First-principles data

At the TPSS level, perovskite YGaO3 (space group Pnma) shows a computed band gap of 4.16 eV.

At the DFT (PBEsol) level, cubic manganese germanide Mn3Ge (space group Pm-3m) (+3% strain along the [001] axis, no transverse cell relaxation) shows an average distance from each atom to its closest neighbor of 2.541 Å, a smallest first-neighbour distance of manganese of 2.541 Å and a maximum first-shell bond length around manganese of 2.579 Å.

According to DFT (r2SCAN), tetragonal niobium vanadium silicide Nb2VSi2 (space group P4/mbm) has a ρ of 6.500 g/cm³, an average distance from each atom to its closest neighbor of 2.483 Å, a lattice parameter a of 6.506 Å, a lattice parameter c of 3.536 Å and a mean bond length between the Nb site and its 6 nearest neighbours of 2.618 Å.

At the DFT (r2SCAN) level, LaGaAsBi (space group C2221) (at 1.5 GPa) shows a lattice parameter a of 4.277 Å, a unit-cell parameter b of 22.73 Å, a lattice parameter c of 4.301 Å, a ρ of 7.825 g/cm³, an average distance from each atom to its closest neighbor of 2.858 Å and a smallest first-neighbour distance of lanthanum of 3.199 Å.

At the DFT (LDA) level, CoGaGe (space group P4/nmm) (remark: doubtful) shows a bulk modulus B of 152 GPa.

Measurements on unstrained Ba0.5Sr0.5Nb2O6 (alloy, P4bm) find a band gap of 3.4 eV (indirect, with tail to 2.6 eV, photoelectrolysis quantum efficiency). At the DSH level, BaSrNb4O12 (space group P2/m) (+2.4% biaxial strain in the (100) plane, other dimensions held) shows a computed band gap of 4.78 eV.

According to MACE-MPA-0 (machine-learned potential), cubic MgScIr4 intermetallic (space group F-43m) (fixed MgYIr4 cell) has a bulk modulus B of 148 GPa.

According to SevenNet-l3i5 (machine-learned potential), tetragonal strontium hafnium iron oxide Sr3HfFe2O9 (space group P4/mmm) has a VRH shear modulus G of 73.26 GPa, a Young's modulus (Voigt–Reuss–Hill average) of 186.8 GPa, a C11 of 248.3 GPa, a C12 of 90.76 GPa, a C13 of 82.35 GPa and a C33 of 238.3 GPa.